Computed values

We ran LDA on tin monophosphide [Fm-3m] (in the unit cell of SnAs) and found that its electronic density of states near the Fermi level (within about 0.2 eV) is 0.332 states/eV per atom, its average Fermi velocity is 13.76 10⁵ m/s, its Voigt–Reuss–Hill shear modulus is 40.62 GPa, its isotropic Young's modulus in the Voigt–Reuss–Hill (VRH) scheme is 96.58 GPa, its second-order elastic constant C11 is 117.1 GPa and its second-order elastic constant C12 is 19.03 GPa.

When a two-dimensional (2D) nanosheet of GeBiInTe4 is calculated with rev-vdW-DF2, the electronic density of states near the Fermi level (within about 0.2 eV) is 0.316 states/eV per atom.

When NiAs-type titanium monosulfide (under biaxial strain of +1.5% in the (0001) plane) is calculated with GGA-PBE, the electronic density of states near the Fermi level (within about 0.2 eV) is 0.722 states/eV per atom, the average Fermi velocity is 2.655 10⁵ m/s, the energy difference ΔE with respect to the unstrained lattice is 4.814 meV atom⁻¹ and the average in-plane stress (σxx + σyy)/2 (tensile > 0) is 3.111 GPa.

When AlBP2 [Pmma] is calculated with LDA (remark: doubtful), the electronic density of states near the Fermi level (within about 0.2 eV) is 0.046 states/eV per atom.

We ran GGA-PBEsol on AgCuAl [C2/m] and found that its electronic density of states near the Fermi level (within about 0.2 eV) is 0.242 states/eV per atom.

We ran TPSS on Bi2In2LuAs [P-6m2] (at a pressure of 1 GPa) and found that its electronic density of states near the Fermi level (within about 0.2 eV) is 0.053 states/eV per atom.

When MnAgRb2F6 [Fm-3m] (uniaxially strained by +0.8% along [111]) is calculated with GGA-PBEsol, the electronic density of states near the Fermi level (within about 0.2 eV) is 0.215 states/eV per atom, the spin polarization near the Fermi level is 100 %, the maximum spin magnetic moment on a single atom is 3.333 μB, the energy difference ΔE with respect to the unstrained lattice is 0.124 meV atom⁻¹ and the longitudinal stress in uniaxial tension (+) or compression (−) is 0.320 GPa.

We ran LDA on BaNb3O6 [R3m] and found that its electronic density of states near the Fermi level (within about 0.2 eV) is 0.341 states/eV per atom.

We ran r²SCAN on NbAu [P4/nmm] and found that its electronic density of states near the Fermi level (within about 0.2 eV) is 0.606 states/eV per atom.

When Al3Zn2 [C2/m] (under biaxial strain of -1% in the (100) plane) is calculated with GGA-PBEsol, the electronic density of states near the Fermi level (within about 0.2 eV) is 0.355 states/eV per atom, the energy difference ΔE with respect to the unstrained lattice is 1.121 meV atom⁻¹ and the average in-plane stress (σxx + σyy)/2 (tensile > 0) is -1.192 GPa.

When aluminum is calculated with PBEsol+D3(BJ), the electronic density of states near the Fermi level (within about 0.2 eV) is 0.380 states/eV per atom and the average Fermi velocity is 14.80 10⁵ m/s.

When Al3Ru [R-3m] is calculated with GGA-PBEsol, the electronic density of states near the Fermi level (within about 0.2 eV) is 0.458 states/eV per atom and the average Fermi velocity is 7.395 10⁵ m/s.